Computed values

[PBEsol] ZnBePd2 (P4/mmm, tetragonal): density = 9.66 g/cm³, states at Fermi level = 0.21 per eV per atom
[r²SCAN] ScIr2Al (Fm-3m): density = 12.72 g/cm³, energy above competing phases = -10 meV/atom, cohesive energy = 6.56 eV/atom, states at Fermi level = 0.06 per eV per atom
[r²SCAN+rVV10] ordered PbZr0.5Ti0.5O3 (P4mm, tetragonal): density = 7.95 g/cm³, energy above competing phases = 18 meV/atom, cohesive energy = 6.10 eV/atom
[PBEsol] PdMgAs (F-43m, cubic): density = 6.26 g/cm³, states at Fermi level = 0.44 per eV per atom
[r²SCAN] Zn2Cu3S5 (P63/mmc, hexagonal): density = 4.44 g/cm³, cohesive energy = 3.48 eV/atom, states at Fermi level = 0.167 per eV per atom
[r²SCAN+D4] UOF4 (I4/m, tetragonal): density = 6.07 g/cm³
[r²SCAN+rVV10] KSnAs (P63mc): density = 4.11 g/cm³, energy above competing phases = 27 meV/atom, cohesive energy = 2.96 eV/atom
[r²SCAN] Rb2Sr2W3O12 (C2): density = 5.06 g/cm³, energy above competing phases = 51 meV/atom, cohesive energy = 5.97 eV/atom
[r²SCAN] Be4ThLaSi4 (P4/mmm, tetragonal): density = 5.41 g/cm³, energy above competing phases = 84 meV/atom, cohesive energy = 4.72 eV/atom, states at Fermi level = 0.38 per eV per atom
[r²SCAN+rVV10] KTh2Se4S2 (Immm): density = 5.96 g/cm³, energy above competing phases = -16 meV/atom, cohesive energy = 5.18 eV/atom, states at Fermi level = 0.07 per eV per atom
[r²SCAN] TiNa2O3 (C2/m, monoclinic): density = 3.53 g/cm³, cohesive energy = 5.21 eV/atom; vs expt.: TiNa2O3 (phase not stated): density 3.19 g/cm³
[r²SCAN] Cd2Ba (Imma, orthorhombic): density = 6.30 g/cm³, energy above competing phases = -43 meV/atom, cohesive energy = 1.77 eV/atom, states at Fermi level = 0.61 per eV per atom
[r²SCAN] Pt2NiTi (P4/mmm, tetragonal): density = 14.83 g/cm³, energy above competing phases = -17 meV/atom, cohesive energy = 6.00 eV/atom, states at Fermi level = 0.15 per eV per atom
[r²SCAN] Th2N2BrF (R3m): density = 8.22 g/cm³, cohesive energy = 6.58 eV/atom
[r²SCAN] AuPt3B (P-62m, hexagonal): density = 18.36 g/cm³, energy above competing phases = 53 meV/atom, cohesive energy = 5.49 eV/atom, states at Fermi level = 0.39 per eV per atom
[r²SCAN] YAl2Si2 (P-3m1): density = 3.30 g/cm³, energy above competing phases = -12 meV/atom, cohesive energy = 4.54 eV/atom, states at Fermi level = 0.31 per eV per atom